When Ba2LuTaO6 [Fm-3m] is calculated with HSE06, the theoretical bandgap is 5.07 eV.
We ran DD-r²SCANH on calcium scandate [Fd-3m] and found that its theoretical bandgap is 6.84 eV.
When BaCd2O3 [Imm2] is calculated with r²SCANh, the theoretical bandgap is 1.56 eV.
We ran HSE06 on Cd5OS4 [I-4] and found that its theoretical bandgap is 1.72 eV.
We ran r²SCANh on KTlBr4 [Pnna] and found that its theoretical bandgap is 2.90 eV.
We ran r²SCAN+rVV10 on CIPSe [R-3] and found that its theoretical bandgap is 1.07 eV.
We ran HSE06 on InSbTe3 [R3m] and found that its theoretical bandgap is 0.30 eV.
We ran HSE06 on ScNb3O9 [P2_1/m] and found that its theoretical bandgap is 4.93 eV.